Calculated properties

We ran DFT-r2SCAN on migration of the oxygen interstitial in Nb₂N [P3̄1m, #162] (at the top of the highest barrier on the 3D diffusion pathway, 4 Nb and 3 N neighboring O) and found that its shortest oxygen-niobium distance is 1.99 Å, its shortest oxygen-nitrogen distance is 2.39 Å, its O offset from the nearest ideal Nb position is 1.77 Å and its jump length of O is 1.81 Å.